isolated slab with 6 metal-atom layers built from bulk P21/c HfO2 in the (-111) orientation, Be-doped at the slab center, 1 Be on Hf sites and 1 oxygen vacancy per 44 Å², unpassivated by r2SCAN+rVV10 (remark: not checked against measurements) => average ECN of Be 3.0, average length of the bonds formed by beryllium 1.564 Å, mean net atomic charge of Be from Bader analysis 1.73 e, minimum distance between Be and the oxygen vacancy 2.66 Å, average change in bond vectors far from the dopants 0.02 Å